{"formula": "MgAsPN4", "sg": "Cc", "xc": "DFT (r2SCAN)", "mean Mg-site bond distance (CN = 7) [Å]": 2.425}